According to HSE06, an O vacancy with 2 La in place of Zr and Hf beside it near the interface of orthorhombic Hf0.5Zr0.5O2(100) on amorphous SiO2 (in orthorhombic Hf0.5Zr0.5O2, 0.7 Å from interface 1) (remark: one site in one model; a hybrid's energy for a metal is a doubtful reference; not checked against measurements) has a passivation reaction energy (negative if exothermic) exchanging atoms with double hcp La, hcp Zr and hcp Hf (Fermi level at mid-gap of orthorhombic Hf0.5Zr0.5O2) of 0.59 eV.